Li₂UO₃ (space group C2/m, no. 12) | rMS-RPBEl | maximum site-projected spin moment 1.982 μ_B